We ran DFT (r2SCAN) on the (010) surface of triclinic cadmium pyrophosphate (Cd$_{2}$P$_{2}$O$_{7}$) [No. 2] (terminated by a half-occupied layer of O over O, from the bulk band edges) and found that its ionization energy is 7.98 eV.
We ran DFT (r2SCAN) on the inverse spinel copper(II) gallate (001) surface [No. 74] (terminated by a half-occupied layer of Ga over 2 O, from the bulk band edges) and found that its ionization energy is 7.37 eV.
We ran DFT (r2SCAN) on the (110) surface of Ge7Si25 [P1] (ending in GeSi7 over 8 Si, from the bulk band edges) and found that its ionization energy is 4.90 eV.
We ran r2SCAN+rVV10 on the triclinic Tl$_{3}$SbS$_{4}$ (1$\bar{1}$0) surface [No. 2] (terminated by Tl over Tl and S, from the bulk band edges) and found that its ionization energy is 5.09 eV.
We ran DFT (r2SCAN) on the cubic Ir$_{3}$Si$_{7}$ (110) surface [No. 229] (terminated by Si over IrSi$_{2}$, from the bulk band edges) and found that its ionization energy is 4.78 eV.
When the monoclinic K$_{6}$Co$_{2}$O$_{7}$ (10$\bar{2}$) surface [No. 14] (terminated by O over K, from the bulk band edges) is calculated with r2SCAN+U, the ionization energy is 3.80 eV.
When the monoclinic NdP$_{5}$ (010) surface [No. 11] (terminated by P over P, P and P, from the bulk band edges) is calculated with hybrid DFT (HSE06) (remark: 4f levels left out), the ionization energy is 5.34 eV.
When the monoclinic Tl$_{4}$Si$_{5}$O$_{12}$ (11$\bar{1}$) surface [No. 15] (terminated by O over O and 2 O, from the bulk band edges) is calculated with hybrid DFT (HSE06), the ionization energy is 6.11 eV.
We ran hybrid DFT (HSE06) on the (100) surface of SnV4S8 [F-43m] (ending in 2 S over 2 S and 2 V, from the bulk band edges) and found that its ionization energy is 6.11 eV.
We ran DFT (r2SCAN) on the tetragonal Sr$_{4}$Ti$_{3}$IrO$_{12}$ (110) surface [No. 83] (terminated by Sr$_{4}$O$_{4}$ over 2 O, from the bulk band edges) and found that its ionization energy is 2.74 eV.
We ran hybrid DFT (HSE06) on the (101) surface of Cu2GaAlTe4 [I-42m] (ending in Te over Cu, Te and Al, from the bulk band edges) and found that its ionization energy is 5.55 eV.
We ran r2SCAN+rVV10 on the tetragonal BaGaAlSe$_{4}$ (100) surface [No. 125] (terminated by 2 Se over BaGaAl, from the bulk band edges) and found that its ionization energy is 6.22 eV.
We ran r2SCAN+rVV10 on the monoclinic C$_{4}$H$_{6}$DyFO$_{6}$ (11$\bar{1}$) surface [No. 12] (terminated by a half-occupied layer of H$_{4}$O$_{2}$ over H, from the bulk band edges) (remark: 4f levels left out) and found that its ionization energy is 7.14 eV.
When the hexagonal WMoSe$_{4}$ (0001) surface [No. 187] (terminated by Se over W, from the bulk band edges) is calculated with r2SCAN+rVV10, the ionization energy is 5.09 eV.
We ran hybrid DFT (HSE06) on the (100) surface of MnRh2O4 [Fd-3m] (ending in half a plane of Mn over 2 O, from the bulk band edges) and found that its ionization energy is 5.33 eV.
We ran hybrid DFT (HSE06) on the orthorhombic MnTiSb$_{2}$O$_{8}$ (130) surface [No. 65] (terminated by a half-occupied layer of Sb over 2 O, from the bulk band edges) and found that its ionization energy is 5.85 eV.